Formula  Space group  System  observed  Method  Remark  Result
La<sub>2</sub>CuAlO<sub>6</sub>  R-3, No. 148  -  -  DFT-HSE06  -  magnetic moment 0.00 Bohr magnetons per atom
Cs<sub>6</sub>K<sub>20</sub>NaF<sub>27</sub>  Fm-3m, No. 225  -  -  DFT-HSE06  -  magnetic moment 0.00 Bohr magnetons per atom
TiTa4N5  P63/mmc  compare: mixture  -  PBE against the same mixture  -  PBE energy relative to the mixture of competing phases 46 meV per atom
VSbO<sub>4</sub>  C2/c, No. 15  -  -  a learned potential, which relaxed it where DFT didn't  -  MLIP-optimized volume 13.25 Å^3/atom; formation energy from geometry optimization with a machine learning interatomic potential alone -1.971 eV/atom; MLIP E<sub>hull</sub> (MLIP-relaxed structure) 136 meV per atom
RaBa<sub>2</sub>WO<sub>6</sub>  I4/m, No. 87  -  -  DFT-HSE06  -  magnetic moment 0.00 Bohr magnetons per atom
NiPtF<sub>6</sub>  P-31c, No. 163  -  -  DFT-PBE  -  ΔH<sub>f</sub> -1.48 eV/atom
KPN₂  #122  -  -  DFT-r2SCAN  -  ΔH<sub>f</sub> -0.67 eV/atom
ordered BSe<sub>0.5</sub>S<sub>0.5</sub>  Pmn2<sub>1</sub>, No. 31  -  -  r2SCAN+rVV10  -  density 3.91 g/cm3; E<sub>coh</sub> 4.74 eV/atom
CaFe<sub>2</sub>O<sub>4</sub>  R3m, No. 160  -  CaFe2O4 (Pnma): ordered moment 4 μB (for Fe, 4.2 K)  r2SCAN+U  -  max. atomic moment 3.92 Bohr magnetons; magnetisation μ<sub>0M</sub> 0.69 T; magnetic energy difference ΔE = E<sub>other</sub> − E<sub>FM</sub> (lowest-energy other order) -97 meV per magnetic atom
MnNbO4  I41md  -  -  r2SCAN+rVV10  -  max. atomic moment 3.28 Bohr magnetons; magnetisation μ<sub>0M</sub> 0.70 T; magnetic energy difference ΔE = E<sub>other</sub> − E<sub>FM</sub> (lowest-energy other order) 17 meV per magnetic atom
Cs<sub>2</sub>CoF<sub>6</sub>  I4/mmm, No. 139  -  -  DFT-r2SCAN  -  ΔH<sub>f</sub> -2.58 eV/atom
LaMn<sub>2</sub>Au<sub>4</sub>  I4/mmm, No. 139  -  -  DFT-r2SCAN  -  ΔH<sub>f</sub> -0.61 eV/atom
GdHfN2  R-3m  -  -  DFT-r2SCAN  -  ΔH<sub>f</sub> -1.90 eV/atom
Cs<sub>2</sub>RbGaF<sub>6</sub>  Fm-3m, No. 225  -  -  DFT-r2SCAN  -  average volume per atom 19.2 Å^3/atom
cubic CsPbF<sub>3</sub>  -  -  -  PBE0  -  computed band gap 4.60 eV
AgBaF<sub>4</sub>  I4/mcm, No. 140  -  -  DFT-PBE  -  magnetic moment 0.00 Bohr magnetons per atom
ordered Rb<sub>0.5</sub>K<sub>1.5</sub>O  P4/nmm, No. 129  -  -  DFT-r2SCAN  -  computed band gap 2.12 eV
LiMnRuBr<sub>6</sub>  P312, No. 149  -  -  r2SCAN+U+rVV10  -  computed band gap 0.30 eV
B<sub>8</sub>O<sub>11</sub>Cl<sub>2</sub>  Cmc2<sub>1</sub>, No. 36  -  -  r2SCAN+rVV10  -  shear elastic modulus 72 GPa; Young's modulus E 174 GPa
La<sub>2</sub>BeTiO<sub>6</sub>  R-3, No. 148  -  -  DFT-HSE06  -  ΔH<sub>f</sub> -3.25 eV/atom
BaPbBeO<sub>4</sub>  Pnma, No. 62  -  -  DFT-r2SCAN  -  ΔH<sub>f</sub> -2.14 eV/atom
NbOF<sub>3</sub>  Cmcm, No. 63  -  -  DFT-HSE06  -  computed minimum direct energy gap 4.04 eV
RbCdSb  P6<sub>3</sub>/mmc, No. 194  element: Rb  -  PBEsol, harmonic  -  1D u<sub>rms</sub> (Rb, 298 K, PBEsol) 0.167 Å
CsLiCl2  P4/nmm  -  -  DFT-PBE  -  average volume per atom 29.5 Å^3/atom
K₃PrS₃  #161  -  -  DFT-r2SCAN  4f moments left out  magnetic moment 0.00 Bohr magnetons per atom
WICl<sub>2</sub>  Cmcm, No. 63  -  -  r2SCAN+U+rVV10  -  average volume per atom 29.6 Å^3/atom
Tl<sub>5</sub>Nb<sub>2</sub>S<sub>4</sub>Cl<sub>9</sub>  Immm, No. 71  -  -  DFT-HSE06  -  computed band gap 2.42 eV
SrCaMnAlO<sub>5</sub>  Cm, No. 8  -  -  r2SCAN+U+rVV10  -  computed minimum direct energy gap 1.62 eV
LaZn2Al2  I4/mmm  (100) surface  -  DFT-r2SCAN  -  surface energy 1.29 J m⁻²
Al4SiC4  P63mc  -  density 3.03 g/cm³ (hexagonal)  DFT-PBE  -  density 2.98 g/cm3; E<sub>coh</sub> 5.59 eV/atom
RbMn<sub>2</sub>CuSb<sub>2</sub>  P4/nmm, No. 129  -  -  DFT-r2SCAN  -  max. atomic moment 4.22 Bohr magnetons; magnetisation μ<sub>0M</sub> 0.00 T; magnetic energy difference ΔE = E<sub>other</sub> − E<sub>FM</sub> (lowest-energy other order) -253 meV per magnetic atom
quartz-type BPO<sub>4</sub>  -  -  -  DFT-HSE06  -  magnetic moment 0.00 Bohr magnetons per atom